Calculated properties

Q: What does HSE06 give for monoclinic Cd4(SH)S3Cl [P21/m]?
A: The computed VBM–CBM gap is 2.6 eV.

Q: What does HSE06 give for triclinic In5Al3Te12 [P1]?
A: The computed VBM–CBM gap is 1.5 eV.

Task: estimate the HSE06 result for tetragonal HgCd2SiO5 [P4/nmm].
Answer: computed VBM–CBM gap 2.0 eV

Q: What does PBEsol give for Ti4SiB7 [Pmmm]?
A: The computed VBM–CBM gap is 0.0 eV.

Task: estimate the PBE0 result for Ba27O26Te [Fm-3m].
Answer: computed VBM–CBM gap 3.7 eV

Task: estimate the HSE06 result for monoclinic AlTe (aluminium monotelluride) [P21/c].
Answer: computed VBM–CBM gap 1.4 eV

Q: What does HSE06 give for In2WO4 [C2]?
A: The computed VBM–CBM gap is 2.8 eV.

Q: What does r2SCAN+U give for Ni7Al2O10 [Pmma]?
A: The computed VBM–CBM gap is 3.5 eV.